When LaOsSi3 [I4mm] is calculated with WC, the average DOS within approximately ±0.2 eV of the Fermi level is 0.368 states/eV per atom.
We ran PBEsol+SOC on CrF6Pb [R-3m] and found that its average DOS within approximately ±0.2 eV of the Fermi level is 0.771 states/eV per atom, its maximum spin magnetic moment on a single atom is 1.921 μB and its magnitude of the largest atomic orbital magnetic moment is 0.111 μB.
We ran r²SCAN+SOC on AlIn2LaZn [I-4m2] and found that its average DOS within approximately ±0.2 eV of the Fermi level is 0.299 states/eV per atom.
We ran r2SCAN meta-GGA on Co3Ga4Ti [P4/mmm] and found that its average DOS within approximately ±0.2 eV of the Fermi level is 0.442 states/eV per atom.
When HfN3NbZr [P3m1] (-1.5% biaxial strain parallel to (0001)) is calculated with rev-vdW-DF2, the average DOS within approximately ±0.2 eV of the Fermi level is 0.344 states/eV per atom, the strain energy Es is 7.517 meV/atom and the mean biaxial stress (tension positive) is -6.872 GPa.
When Y2HfInN [P4/mmm] is calculated with DFT (PBEsol), the average DOS within approximately ±0.2 eV of the Fermi level is 0.675 states/eV per atom, the G_Hill is 69.21 GPa, the isotropic Young's modulus in the Voigt–Reuss–Hill (VRH) scheme is 171.3 GPa, the c11 is 199.1 GPa, the c12 is 30.54 GPa and the c13 is 71.09 GPa.
When Ta3W2 [R-3m] is calculated with r2SCAN meta-GGA, the average DOS within approximately ±0.2 eV of the Fermi level is 0.812 states/eV per atom.
We ran DFT (PBEsol) on NiTa [P4/nmm] and found that its average DOS within approximately ±0.2 eV of the Fermi level is 0.542 states/eV per atom, its Fermi-surface average of vF is 4.344 10⁵ m/s, its G_Hill is 86.96 GPa, its isotropic Young's modulus in the Voigt–Reuss–Hill (VRH) scheme is 231.7 GPa, its c11 is 298.0 GPa and its c12 is 205.6 GPa.